1. Nb4W2Mo3 (P-3m1): r2SCAN average volume per atom 16.6 Å³ per atom
2. Sb4Te3Se3 (Cm): HSE06+D3 calculated minimum direct band gap 0.19 eV, calculated band-gap energy (incl. SOC) 0.19 eV, crystallographic density Dx 6.59 g/cm^3, E_hull (compound itself excluded from the hull) 5 meV atom⁻¹ [experiment: Sb2Se1.5Te1.5 (alloy): optical gap = 0.09 eV (optical properties)]
3. cadmium zinc oxide (CdZn₂O₃) (Cmc2₁, no. 36): r2SCAN compression modulus 135 GPa
4. CuGa₃As₂Se₂ (P4̄m2, no. 115): r2SCAN+rVV10 crystallographic density Dx 5.46 g/cm^3, E_hull (compound itself excluded from the hull) 10 meV atom⁻¹, cohesion energy 3.58 eV per atom
5. (101̄1) intermetallic VCo₂Ni surface (R3̄m, no. 166): r2SCAN surface energy γ 2.77 J m-2
6. intermetallic YbTl₃ (Pm3̄m, no. 221): r2SCAN compression modulus 40 GPa
7. Mg2Si (Fm-3m): HSE06 lattice thermal conductivity (LTC) along the highest-LTC direction, HSE06-BTE, 300 K 11.65 W/m-K
8. Li3Ag2 (Cmcm): r2SCAN+rVV10 heat of formation -0.12 eV per atom